Computed values

At the PET-OMat-S (machine-learned potential) level, YScS$_{4}$ (space group P$\bar{1}$) shows an energy of mixing from YS2 and ScS2 in the C2/m structure of 11.30 meV/atom.